r²SCAN run on Zn3As2 (space group Pn-3m), at 4 GPa (remark: doubtful) finished: DOS within ~0.2 eV of E_F = 0.117 states/eV per atom
r²SCAN run on CuIn (space group P4/mmm, no. 123) finished: DOS within ~0.2 eV of E_F = 0.325 states/eV per atom, ⟨v_F⟩ = 11.52 10⁵ m/s
rev-vdW-DF2 run on Nb₂Mo₂CO₃ (space group P3m1, no. 156) finished: DOS within ~0.2 eV of E_F = 0.587 states/eV per atom
GGA-PBEsol run on PbCu2O3 (space group Cmmm) finished: DOS within ~0.2 eV of E_F = 0.328 states/eV per atom
GGA-PBE run on HfVB₂ (space group Pmn2₁, no. 31) finished: DOS within ~0.2 eV of E_F = 0.417 states/eV per atom
DFT-LDA run on MoReSe₄ (space group Cm, no. 8) finished: DOS within ~0.2 eV of E_F = 0.411 states/eV per atom
GGA-PBE run on B2 CoAl (space group Pm-3m) finished: DOS within ~0.2 eV of E_F = 0.441 states/eV per atom, ⟨v_F⟩ = 3.050 10⁵ m/s, Voigt–Reuss–Hill shear modulus = 110.7 GPa, E_Hill = 276.2 GPa, elastic stiffness constant C11 = 282.1 GPa, elastic stiffness constant C12 = 132.0 GPa; vs lab value: Young's modulus 294 GPa (B2)
r²SCAN run on GaSb (space group I-4m2, no. 119), under 0.5 GPa finished: DOS within ~0.2 eV of E_F = 0.351 states/eV per atom, ⟨v_F⟩ = 12.91 10⁵ m/s
BLYP run on hexagonal WC, under 12 GPa finished: DOS within ~0.2 eV of E_F = 0.154 states/eV per atom, ⟨v_F⟩ = 5.276 10⁵ m/s, ħω_p (directional average) = 3.289 eV, basal-plane Drude plasma energy ħω_p = 3.360 eV, c-axis Drude plasma frequency = 3.143 eV, directionally averaged resistivity–mean free path product = 24.73 10⁻¹⁶ Ω m²
GGA-PBE run on TaSi (space group P6₃/mmc, no. 194), under 4.5 GPa finished: DOS within ~0.2 eV of E_F = 0.813 states/eV per atom
DFT-LDA run on YSn₃ (space group Pm-3m, no. 221) (remark: doubtful) finished: DOS within ~0.2 eV of E_F = 0.476 states/eV per atom, ⟨v_F⟩ = 7.248 10⁵ m/s
r²SCAN run on ordered Zn₀.₅Cd₀.₅Te (space group P4/mmm, no. 123) finished: DOS within ~0.2 eV of E_F = 0.420 states/eV per atom, ⟨v_F⟩ = 4.826 10⁵ m/s
GGA-PBEsol run on PtNiGeSi (space group Pm, no. 6), under 7.5 GPa finished: DOS within ~0.2 eV of E_F = 0.250 states/eV per atom
r2SCAN+D3(BJ)-ATM run on Sr₂HfNbO₆ (space group P4/mmm, no. 123), under 6 GPa finished: DOS within ~0.2 eV of E_F = 0.216 states/eV per atom
GGA-PBE run on Nb₂WMo₂ (space group I4/mmm, no. 139), -4.5% [100] uniaxial strain, lateral dimensions fixed finished: DOS within ~0.2 eV of E_F = 0.512 states/eV per atom, strain-induced change in total energy = 48.69 meV atom⁻¹, tension-positive uniaxial stress = -21.55 GPa
DFT-LDA run on Ni₃Al₅ (space group P4/mmm, no. 123), biaxially strained by +1% in the (001) plane (remark: doubtful: the k-mesh, or the interpolation on it, may be too coarse) finished: DOS within ~0.2 eV of E_F = 0.292 states/eV per atom